With r²SCAN, we obtain for an O atom (bonded to 1 In and 2 Zn at 1.92 to 2.04 Å) in low-density amorphous InGaZnO₄ (5.24 g/cm³) (sample 4, generated by quenching, no defect introduced) (remark: such values missed their lab check; a learned potential made the glass; the sign means little, as η is near 1) a NQCC C_Q for ¹⁷O of 3.53 MHz and an EFG asymmetry parameter η of 0.98.
Calculations on the aqueous cleavage of the Si-O bond of Si(OH)2-O in the ring Si(OH)2O(SiH2O) (a cluster model of strained SiO2) by water (microsolvated by 3 additional waters, in pure water, associative channel) with DLPNO-CCSD(T)/CBS//B3LYP-D4 plus ωB97M-V/SMD solvation (remark: this method missed its lab check) yield a Gibbs energy change ΔG for forming the prereaction complex from the separated reactants at 25 °C of 11.4 kJ/mol, a G(TS1) − G(separated reactants) for Si–O formation at 25 °C of 24.5 kJ/mol, a relative Gibbs energy of intermediate 1 (adduct, 25 °C, separated reactants = 0) of 7.3 kJ/mol, a G_rel of intermediate 2 (adduct, 25 °C, reference: reactants at infinite separation) of 27.7 kJ/mol, a relative Gibbs energy of TS3 (Si-O scission, 25 °C, separated reactants = 0) of 39.9 kJ/mol and a free energy of the product complex with respect to the isolated reactants at 25 °C of -87.2 kJ/mol.